Benchmark for Sr2LaMn2O7 (I4/mmm)

### Lattice constant a
| source | value | notes |
|---|---|---|
| r²SCAN | 3.861 Å | calculated |
| expt. | 3.874 Å | - |